Computed values

crystal, case, theory, remark, lower limit of log10 of the uptake rate on oxidised TiN over that on SiO2 (150 °C), lower limit of log10 of the uptake rate on oxidised TiN over that on SiO2 (250 °C), upper limit of log10 of the uptake rate on oxidised TiN over that on SiO2 (150 °C), upper limit of log10 of the uptake rate on oxidised TiN over that on SiO2 (250 °C)
"TiN(111) with a full O layer on the sites of the next N layer and one third of the O terminated by H, versus amorphous SiO2 (4.1 OH/nm²)", "initial uptake of tricarbonyl(trimethylenemethane)ruthenium after the inhibitor (dimethylamino)trimethylsilane (100 Pa; a full layer wherever it stays), precursor at 10 Pa", transition-state theory on rev-vdW-DF2//r2SCAN+rVV10 (no better than guessing on published processes), "this method missed its lab check on sticking probabilities; first steps on ideal surfaces, not a film's selectivity; one patch of a glass that a learned potential made; the limits are for a further step that takes 1 s or no time; the reference surface relaxed to a lower form; the slab has a lower form; this approach missed its lab check on selectivity; uptake on SiO2 is rough; uptake on oxidised TiN is rough", 20.5, 16.4, 25.7, 21.9